Calculated properties

According to r2SCAN with HSE06 band edges + a polaron self-interaction correction, a calcium-on-zirconium substitution in ferroelectric orthorhombic zirconium dioxide (remark: a charge may not be stable; such peaks were too low in GaN) has a vertical emission energy for radiative electron capture by the -1 state of 3.37 eV.
At the r2SCAN with HSE06 band edges level, Ru on Sr's site in cubic SrTiO3 (Pm-3m) (remark: such peaks were too low in GaN) shows a vertical emission energy for radiative hole capture by the +1 state of 1.05 eV.
According to r2SCAN+rVV10 with HSE06 band edges, a sodium-on-molybdenum substitution in molybdenite (molybdenum disulphide) (P6_3/mmc) (remark: a lower state may be missing; such peaks were too low in GaN) has a vertical emission energy for radiative hole capture by the -2 state of 0.89 eV.
At the r2SCAN with HSE06 band edges + a polaron self-interaction correction level, a sodium-on-scandium substitution in ordered Sc0.125Al0.875N (Cm) (ordered phase of the alloy) (remark: such peaks were too low in GaN) shows a vertical emission energy for radiative electron capture by the -1 state of 2.27 eV.